Calculated properties

Within r²SCAN+rVV10, a Si atom (in Cl3Si; bonded to 3 Cl, and to Ti of the surface) of the adsorbed product of the step Si2Cl6 → SiCl3* + SiCl3* (SiCl3 = trichlorosilyl) on bare (110)-oriented surface of rutile-structured TiO$_2$ (adsorption density 0.87 nm⁻²) (remark: the product may have lower forms) is found to have a shortest bond length Si-Cl of 2.05 Å, a longest bond length Si-Cl of 2.18 Å, a bond length Si-Ti (to the surface) of 2.69 Å and a height above the adsorbate-free surface's top heavy atom of 1.4 Å.
A Si atom (in Cl5Si2; bonded to 2 Cl and Si, and to P of the surface) of reacted Si2Cl6 (split into Cl5Si2 (on P) and Cl (on In)) on clean InP(110) (adsorption density 0.68 nm⁻²) was studied in r²SCAN+rVV10 (remark: other products may be lower), where its shortest bond length Si-Cl equals 2.05 Å, its longest bond length Si-Cl equals 2.09 Å, its bond length Si-Si equals 2.38 Å, its bond length Si-P (to the surface) equals 2.20 Å and its height above the adsorbate-free surface's top heavy atom equals 1.5 Å.